3R-ZrCl2 in R3m by derived from diffusion Monte Carlo on cohesion (with LDA's fixed nodes, against r²SCAN+rVV10) => DMC lowering of the cohesive energy 0.08 eV per atom
RhIrSi in Pnma, no. 62 by r²SCAN => cell volume per atom 13.4 Å^3/atom
NbBe4B in P-6m2, no. 187 by r²SCAN => cell volume per atom 8.9 Å^3/atom
TlBiOF2 in P4/nmm, no. 129 by r²SCAN => cell volume per atom 17.4 Å^3/atom
NaLiBa2H6 in P-6m2 by r²SCAN => computed E_gap 3.22 eV
LuHO in P4/nmm by r²SCAN+rVV10 => ρ_calc 8.81 g cm⁻³, decomposition energy (negative if stable) 78 meV atom⁻¹, cohesive energy Ec 5.69 eV per atom
LiZr2Cu4 in R-3m, no. 166 by r²SCAN => cell volume per atom 15.3 Å^3/atom
Ba2Sn in Pnma, no. 62 by r²SCAN => cell volume per atom 44.4 Å^3/atom